{"formula": "zinc-blende GaAs", "sg": "F-43m", "case": "interstitial Ir, charge +2, spin 1/2, about Cs symmetry, nucleus: As with 4 Ga at 2.45 to 2.46 Å, 6.19 Å from the atom with the most spin, mean of 2 alike", "xc": "r2SCAN on HSE06 geometries", "remark": "the isotropic part lacks core polarization; in a test radical the isotropic part was over 25% off the all-electron value", "isotropic ⁷⁵As hyperfine coupling a [MHz]": 40.3, "axial ⁷⁵As hyperfine coupling b (A∥ = a + 2b) [MHz]": 7.10}